DFT-PBEsol run on In3Mg2 (space group R-3m), point defect In_Mg^×, 35-atom host supercell (remark: doubtful: it relaxed to a cell whose proportions differ from the given one's by over 8%) finished: D(E) averaged from about 0.4 eV below to about 0.4 eV above EF = 0.394 states/eV per atom